First-principles data

monoclinic TcSr$_2$Na$_3$O$_6$ (space group C2/m); r2SCAN; magnitude of C$_Q$(Tc): 28.9 MHz; Tc NQR frequency ν$_{NQR}$ (highest line): 4.81 MHz
rhombohedral CrGeS$_3$ (space group R$\bar{3}$); r2SCAN+rVV10; average net Bader charge per Cr atom: 1.40 e; average net Bader charge per Ge atom: 1.04 e; average net Bader charge per S atom: -0.81 e
orthorhombic PtNiCoNb (space group Pmmm); r2SCAN; magnetic moment: 0.00 μB/atom
Ta3NbGa2B2 (space group P3m1); r2SCAN; formation enthalpy: -0.54 eV atom⁻¹
C10H10ClNO3 (space group P21); r2SCAN+rVV10; conduction-band effective mass along a: 2.1 m_0; effective electron mass in the b direction: 4.5 m_0
orthorhombic AlZnRuNi (space group Pmmm); r2SCAN; formation enthalpy: -0.45 eV atom⁻¹
tetragonal CrKBrCl$_2$ (space group P4/mmm); r2SCAN+U+rVV10; ρλ along the worst axis: 55.1 ×10⁻¹⁶ Ω m²; current spin polarization: 100 %
orthorhombic PtYb$_2$Ge$_6$ (space group Amm2); r2SCAN; bare plasma frequency ω$_{pl}$: 3.66 eV; √⟨v_F²⟩: 4.23 ×10⁵ m/s; bulk resistivity × electron mean free path: 17.5 ×10⁻¹⁶ Ω m²; minimum plasma frequency: 2.02 eV; maximum plasma frequency: 4.29 eV; resistivity–mean free path product along the best axis: 12.9 ×10⁻¹⁶ Ω m²
CrMoF5 (space group P21/c); r2SCAN+U; C44: 23.9 GPa; C55: 12.0 GPa; C66: 57.7 GPa; C15: 11.6 GPa; C25: 6.6 GPa; C35: 4.5 GPa
C36H28CuN2O2 (space group P-1); r2SCAN+rVV10; energy above the ground-state hull: 179 meV atom⁻¹; E$_{coh}$ per atom: 5.29 eV atom⁻¹; crystallographic density D$_x$: 1.48 g/cm^3
hcp lead (space group P6$_3$/mmc); r2SCAN; reflectance at 450 nm: 79 %; reflectance at 550 nm: 72 %; reflectance at 633 nm: 69 %; reflectance at 650 nm: 68 %
tetragonal Sn$_4$AgFe (space group I4/mcm); r2SCAN; density of electronic states at ε$_F$: 0.30 per eV per atom